Calculated properties

At the HSE level, the nitrogen-strontium pair (N(O)–Sr(Hf)) in HfZrO4 (Pc, monoclinic) (polar orthorhombic phase, Hf and Zr in alternate (001) planes, charge 0, spin 1/2, on the O site with 2 Hf and 1 Zr at a mean 2.11 Å, about C1 symmetry, nucleus: N with 1 O at 1.38 Å, 1 Hf at 2.17 Å, 1 Zr at 2.19 Å and 1 Sr at 2.70 Å, part of the defect and with the most spin) shows an isotropic hyperfine parameter A_iso of ¹⁴N of 28.2 MHz, a ¹⁴N dipolar HFCC A_dip (A∥ = A_iso + 2A_dip) of 39.3 MHz, an e²Qq/h (¹⁴N) of -6.63 MHz, a ηQ of 0.60, a spin density integrated over the atom's Voronoi cell of 0.748 electrons and a s-orbital spin population in the atom's PAW sphere of 0.019 electrons.
According to optB88-vdW//rev-vdW-DF2, the reaction Hf(N(CH3)2)4* + H* → Hf(N(CH3)2)3* + HN(CH3)2* on Si-terminated HfSi(210) (axes b < c < a) (remark: this method puts whole depositions too far uphill) has a reaction energy for separately adsorbed reactants and products of -0.85 eV.
At the HISS level, Sc on Hf's site next to a vacancy of O in monoclinic HfO2 (P21/c) (on the O site with 3 Hf neighbours at a mean 2.08 Å, net spin 1 μB at charge +2 and 0 μB at charge +1) shows a configuration coordinate displacement ΔQ for the +2/+1 transition of 3.35 amu^½ Å and a largest atom displacement on changing charge state, +2/+1 of 0.24 angstrom.
According to r2SCAN+rVV10, a free-standing (010) slab of polar orthorhombic (Pca21) ZrO2 with 6 cation layers (polar axis c, 2×1 cell, bare, doped with 1 Sr for Zr and 1 O vacancy per 54 Å² cell, dopants in the outermost cation layer) (remark: not checked against measurements) has a solution energy relative to rock-salt SrO and monoclinic ZrO2 of -1.209 eV per Sr and a ΔE_vac(doped) − ΔE_vac(undoped) with ΔE_vac taken as dopant-side face minus far face of -1.39 eV.
At the ωB97M-V/C-PCM//B3LYP-D4 level, the Si(NH2)2(OH)-NHSiH3 + H3O⁺ acid hydrolysis reaction in water (Si–N cleavage, silicon nitride cluster model) (6 further explicit waters, etchant at 1 mol/L, associative path) (remark: this method missed its lab check; the change with temperature is unreliable; probably overstates the barrier, as another protonated group would leave first; ωB97M-V's Si-N barriers are far below those from measured etch rates) shows a log10 k (Eyring, per bond, k in s⁻¹, 80 °C, 1 M etchant) of 1.5 and a log10 k (Eyring, per bond, k in s⁻¹, 160 °C, 1 M etchant) of 3.5.
At the r²SCAN level, an O atom (neighbours In at 2.04 Å (which has 5 O), In at 2.07 Å (5 O), In at 2.13 Å (5 O); 3.8 Å from the defect) at an O vacancy with one H 2.2 Å away (charge -1; as H on metal; the missing O was bonded to 1 In, 1 Ga and 2 Zn; the metals nearest to the vacant site are Zn at 1.4 Å, Ga at 1.5 Å, Zn at 2.0 Å, In at 2.4 Å and Zn at 3.4 Å) in a-InGaZnO (In:Ga:Zn = 4:2:3) (remark: such values missed their lab check; a learned potential made the glass; it may ionize in a larger cell; metals trap two of the electrons, and in HSE06 such forms are almost never as stable as charge +1) shows an electric quadrupole coupling constant C_Q of the O-17 nucleus of 3.83 MHz and an asymmetry parameter η of the electric field gradient tensor of 0.73.
According to PBEsol on HSE06 geometries, the arsenic-gallium pair (As(Si)–Ga(Si)) in α-quartz SiO2 (P3221, trigonal) (charge -1, spin 1/2, about C1 symmetry, nucleus: O with 1 As at 1.69 Å and 1 Ga at 1.82 Å, 1.69 Å from the atom with the most spin) (remark: this charge is never the stable one) has an isotropic hyperfine parameter a for ¹⁷O of -43.9 MHz, an anisotropic part b of the ¹⁷O hyperfine interaction (A∥ = a_iso + 2b) of -6.84 MHz, a nuclear quadrupole coupling constant of ¹⁷O of -8.03 MHz and a spin density integrated over the atom's Voronoi cell of 0.039 electrons.
At the ωB97X-D3(BJ) level, the transition state of the gas-phase oxidative addition Ru(CH3)Cp(CO) + CH3CH2I → Ru(C2H5)(CH3)CpI(CO) (singlet path) shows an absolute frequency of the imaginary mode of 450 cm-1 and a Hirshfeld group charge Q of the atoms originating from the first reactant of -0.05 e.
According to rev-vdW-DF2, the reaction of adsorbed cyclo[CCCH2CH2CCCH2CH] with adsorbed O to adsorbed cyclo[CCCH2CH2CCCHCH] and OH on Ir(100) (remark: this method missed its lab check) has an activation energy relative to the separately adsorbed reactants of 0.97 eV.
According to HSE, the germanium-vacancy pair (Ge(Al)–V(Al)) in 2H-AlN (charge -1, spin 1/2, about Cs symmetry, nucleus: N with 4 Al at 1.88 to 1.93 Å, 2.86 Å from the atom with the most spin, mean of 2 alike) has a Np↑ − Np↓ in the atom's PAW sphere of 0.027 electrons.
At the optB88-vdW//rev-vdW-DF2 level, the reaction SiF3I* → SiF3* + I* on Co/Si-terminated CoSi2(110) (remark: not checked against measurements) shows a reaction energy for separately adsorbed reactants and products of -1.10 eV.
According to HSE, Au on Bi's site in rhombohedral Bi2Te3 (R-3m) (remark: this charge state isn't settled) has a closest gold–tellurium distance, charge state +2 of 2.69 angstrom, a gold displacement from the lattice site in the +2 charge state of 0.36 angstrom, a closest gold–tellurium distance, charge state -2 of 2.67 angstrom and a gold displacement from the lattice site in the -2 charge state of 1.32 angstrom.